Q: What does LAK on r2SCAN geometries give for a Ga atom (neighbours O at 1.84, 1.85 and 1.89 Å; nearest metal Zn at 2.61 Å; 1.78 Å from the defect) with the most spin in its sphere at an O vacancy (charge +1; the missing O was bonded to 1 Ga and 2 Zn; nearest metals Zn at 1.6 Å, Ga at 1.8 Å, Zn at 2.4 Å, Ga at 3.2 Å and Zn at 3.4 Å) in Ga-Zn-O in the amorphous phase (Ga:Zn at. ratio 1:2) (remark: a learned potential made the glass; this form is never the stable one in HSE06)?
A: The integrated s spin density within the atom's PAW sphere is 0.072 electrons, the p-orbital spin population in the atom's PAW sphere is 0.092 electrons and the d spin density integrated over the atom's PAW sphere is 0.010 electrons.

Q: What does PBE0-D3(BJ) on r2SCAN+rVV10 geometries give for one N2 molecule in amorphous SiO2 of low density (at one cell's lowest site, centred 3.28 Å from the nearest atom of the undisturbed glass, closest contact N to O 3.17 Å) (remark: not checked against measurements; the glass is a bond-switching model)?
A: The energy of solution from the gas phase (negative if energetically favourable) is -0.25 eV.

Task: estimate the r²SCAN result for an O atom (bonded to 1 In, 1 Ga and 2 Zn at 1.91 to 2.18 Å) in a-InGaZnO4 obtained at a quenching rate of 270 K ps⁻¹ (quenched structure 7, no defects) (remark: such values missed their lab check; a learned potential made the glass).
Answer: ¹⁷O quadrupole coupling C_Q (eQV_zz/h) 2.13 MHz and η (EFG) 0.27

Q: What does ωB97X-D3(BJ) give for gaseous TaF5(py)⁻ (doublet, anion of: pentafluoro(pyridine)tantalum)?
A: The ∠(F–Ta–N)_max is 180 degrees.

Task: estimate the PBE0-D3(BJ)//ωB97X-D3(BJ) result for the gas-phase electron-impact dissociative ionization SnH(NH2)2 + e⁻ → H⁺ + Sn(NH2)2 + 2e⁻ (remark: not checked against measurements).
Answer: thermodynamic threshold energy at 0 K 14.71 eV

Q: What does rev-vdW-DF2 give for the reaction Al(Me-amd)Cl2* → AlCl2* + Me-amd* on Al-terminated RuAl(100) (Me-amd: N,N'-dimethylacetamidinate)?
A: The length of the breaking Al-N bond in the transition state is 4.31 angstrom, the transition-state imaginary-mode wavenumber with immobile slab atoms, sign dropped is 125 cm⁻¹, the transition-state net Bader charge of the adsorbate is -0.71 e and the change in forward activation energy on including zero-point energy is -0.06 eV.

Task: estimate the r2SCAN-D4//PBE0-D3(BJ) result for the gas-phase reaction Hf(NHtBu)4 → Hf(NH2)(NHtBu)3 + Me2C=CH2 (remark: not checked against measurements).
Answer: reaction enthalpy change, ΔH_rxn (298 K) 64.4 kJ/mol

Task: estimate the GGA-PBEsol result for an atom of cobalt in place of silicon at the coincidence boundary between the Si-terminated (111) face of CoSi2 and (0001)-oriented β-Si3N4 (one antisite in an interface area of 0.49 nm², surface-cell ratio 4:1, relative rotation 0°, mismatch accommodated in Si3N4 (-1.2%, -1.2%)) (remark: not checked against measurements; an idealized interface, with no sites tried inside the Si3N4; the antisite atom relaxes over 1 Å off that site).
Answer: minimum segregation energy over all sites, relative to a substitutional site in bulk CoSi2 (negative if bound) -0.44 eV

Q: What does r2SCAN+rVV10 give for a C atom (in C12H15Ru; bonded to H, 2 C and Ru; one of 7 alike) of reacted (benzene)(1,3-cyclohexadiene)ruthenium (turned into C12H15Ru (with H from the slab, on Si)) on dimerized (100) surface of Si0.5Ge0.5 with (2×1) periodicity and one hydrogen atom adsorbed on each dimer atom (adsorbate coverage of 0.82 per nm²) (remark: one random arrangement of the alloy; other products may be lower)?
A: The bond length d(C-H) is 1.08 angstrom, the carbon–carbon bond length is 1.43 angstrom, the bond length d(C-Ru) is 2.12 angstrom and the vertical distance above the highest heavy atom of the adsorbate-free surface is 1.2 angstrom.

Q: What does DFT-LDA give for t-phase Hf0.5Zr0.5O2 (P42/nmc) with 18.8% La (cation-site basis) and 4.69% compensating O vacancies (O-site basis) (0 GPa, Hf13Zr13La6O61 quasirandom supercell, single configuration) (remark: not checked against measurements; the tetragonal cell is distorted, and is tetragonal only on average; nearer to cubic than to tetragonal)?
A: The shortest pseudocubic lattice parameter is 5.127 angstrom, the pseudocubic lattice parameter bpc, with apc ≤ bpc ≤ cpc is 5.140 angstrom and the longest edge of the pseudocubic cell is 5.150 angstrom.

Q: What does r2SCAN + Boltzmann transport with a constant relaxation time give for YPdSn (Pnma, no. 62) (DFT-r2SCAN optimised structure, b0 < a0 < c0) (remark: this method missed its lab check on Hall coefficients for a constant mean free path; a component's sign depends on the scattering that is assumed)?
A: The ordinary Hall effect (OHE) coefficient in a weak a-axis magnetic field at 295 K (negative for electrons) is 8.59 ×10⁻¹⁰ m³/C, the ordinary Hall coefficient for B ∥ b and ωcτ ≪ 1 at 295 K (RH < 0 for electrons) is 0.414 ×10⁻¹⁰ m³/C, the RH (ordinary, B → 0, B ∥ c, T = 295 K, negative if electron-like) is 3.74 ×10⁻¹⁰ m³/C and the orientationally averaged weak-field ordinary Hall coefficient at 295 K is 4.25 ×10⁻¹⁰ m³/C.

Q: What does rev-vdW-DF2 give for CHCHCHCHCHCHCCH(ads) → CHCHCHCHCHCHCC(ads) + H(ads) on the Cu(111) surface (remark: not checked against measurements)?
A: The surface reaction energy ΔE, each adsorbate in its own cell is 0.28 eV.

Q: What does r2SCAN on HSE06 geometries give for the complex formed by a Si monovacancy and a C monovacancy in 4H-silicon carbide (4H polytype, charge -3, spin 1/2, on the hexagonal site of C and the quasi-cubic site of Si, about Cs symmetry, nucleus: C with 4 Si at 1.87 to 1.90 Å, 4.82 Å from the atom with the most spin, mean of 2 alike) (remark: in a test radical the isotropic part was over 25% off the all-electron value)?
A: The isotropic ¹³C hyperfine coupling constant is 32.2 MHz and the axial component b of the carbon-13 hyperfine tensor (A∥ = a + 2b) is 3.15 MHz.

Q: What does ωB97X-D3(BJ) give for gaseous WF4Cl2⁺ (doublet, cation of: dichlorotetrafluorotungsten)?
A: The zero-point energy EZP is 0.343 eV, the lowest harmonic vibrational frequency is 81 cm⁻¹ and the highest harmonic frequency is 804 cm⁻¹.

Q: What does r2SCAN+rVV10 give for initially unpassivated TiN(100) with oxygen adsorbed to an areal density of 1.4 atoms/nm² (cell area 0.71 nm²) (remark: a rebuilt layer, which a real surface needn't reach)?
A: The ⟨q_Bader⟩, added O, CN_Ti = 1 is -0.95 e and the mean O-Ti bond length for added O bonded to 1 Ti is 1.633 angstrom.

Task: estimate the r2SCAN+rVV10 result for the etch step *AlF + *NH + HF(g) + H2O(g) → *AlF-F + *NH-H + H2O(g) (HF splitting its H-F bond over AlF and NH, with H2O as the proton's relay) on AlN(10-10) with each surface Al terminated by one F and each surface N by one H (in-plane cell area of 0.93 nm²).
Answer: d(Al–F) of the new bond in the product 1.72 angstrom and d(N–H) of the new bond in the product 1.04 angstrom

Q: What does r2SCAN-D4/SMD//B3LYP-D4 with no outer waters and a literature proton hydration energy give for the aqueous-phase deprotonation [Cr(H2O)6]³⁺ → [Cr(OH)(H2O)5]²⁺ + H⁺ (remark: the same calculation in ωB97M-V/SMD missed its lab check; the method's mean absolute error on like measurements is 4.0 log units)?
A: The pKa (25 °C) is -5.1.

Task: estimate the B2GP-PLYP-D3(BJ)//ωB97X-D3(BJ) result for gaseous NHF2 (name: difluoroamine).
Answer: vertical ionization potential 12.28 eV

Task: estimate the LAK result for Y3Os8B6 (Fmmm, no. 69) (r2SCAN-relaxed structure, a < b < c).
Answer: ρ₀λ product along a (constant mean free path approximation) 15.2 ×10⁻¹⁶ Ω m², ρλ along the b axis at constant λ 18.2 ×10⁻¹⁶ Ω m², resistivity–mean free path product for transport along c, constant-λ approximation 15.5 ×10⁻¹⁶ Ω m² and ρ0λ from the directionally averaged conductivity in the constant-mean-free-path approximation 16.2 ×10⁻¹⁶ Ω m²

Task: estimate the a mean-field microkinetic model on RPBE//rev-vdW-DF2 (worse than guessing on published processes) result for three-step thermal ALD of CoAl with Co(CO)3(NO), Al(CH3)3 and H2 pulses, in that order, on CoAl(110) with mixed Al–Co termination (doses: 10 Pa for 2 s then 100 Pa for 10 s then 100 Pa for 10 s, with 5 s purges) (remark: this model missed its lab check; growth from the precursor alone may be false; the model has no sink for the precursor's carbon, so any that stays limits growth; saturation is unsure, as dense layers rebuild the surface; self-limited growth, with solid AlN favoured; growth that counts as self-limited may still rise with the dose).
Answer: net number of Al atoms deposited per unit area per cycle at 300 °C 2.8 atoms/nm² and net number of Co atoms deposited per unit area per cycle at 300 °C 3.4 atoms/nm²

Q: What does GGA-PBEsol give for LuAlB4 (Pbam, no. 55) (r2SCAN-optimized geometry with lattice parameters c < a < b)?
A: The specific Sharvin conductance, (001) plane is 0.454 ×10¹⁵ S/m², the specific Sharvin conductance, (100) plane is 0.259 ×10¹⁵ S/m², the specific Sharvin conductance, (010) plane is 0.257 ×10¹⁵ S/m², the specific Sharvin conductance, (110) plane is 0.257 ×10¹⁵ S/m², the specific Sharvin conductance, (101) plane is 0.413 ×10¹⁵ S/m² and the specific Sharvin conductance, (011) plane is 0.440 ×10¹⁵ S/m².

Task: estimate the transition-state theory on HSE06-D3(BJ)//r2SCAN+rVV10 result for the reaction O-H* + HfCp(OMe)3 → O-Hf(OMe)3* + CpH (HfCp(OMe)3 = (cyclopentadienyl)trimethoxohafnium) on a-Ta2O5 slab with 4.7 surface OH per nm² (at a gas pressure of 10 Pa, in a 1.27 nm² simulation cell) (remark: r2SCAN+rVV10 missed its lab check on sticking probabilities; includes a rearrangement of the surface; one patch of a glass that a learned potential made; the slab has a lower form; with estimated vibrations).
Answer: log10 of the site-normalized net reaction rate in s⁻¹ at 150 °C, with competing channels neglected 1.0, log10 of the site-normalized net reaction rate in s⁻¹ at 250 °C, with competing channels neglected 3.3, log10 of the site-normalized net reaction rate in s⁻¹ at 350 °C, with competing channels neglected 2.5 and log10 of the site-normalized net reaction rate in s⁻¹ at 450 °C, with competing channels neglected 1.3

Task: estimate the rev-vdW-DF2 result for Si2H6 adsorbed on Si-terminated NiSi2(111) precovered with 3.3 acac per nm² (1.54 nm² cell, acac: acetylacetonate) (remark: this method missed its lab check on clean surfaces).
Answer: adsorption energy ΔE_ads (exothermic negative) -0.30 eV

Q: What does HSE06 (partly with r2SCAN force constants) + T-matrix and Boltzmann transport give for a Ba-for-Mg substitution in rocksalt magnesium oxide (uncharged defects, concentration 1×10^20 cm^-3) (remark: the same calculation in r2SCAN missed its lab check)?
A: The phonon thermal conductivity at 300 K with mean free paths limited to 20 nm by boundary scattering is 15.0 W/m·K, the phonon thermal conductivity at 300 K with mean free paths limited to 100 nm by boundary scattering is 21.7 W/m·K and the phonon thermal conductivity at 300 K with mean free paths limited to 1000 nm by boundary scattering is 27.5 W/m·K.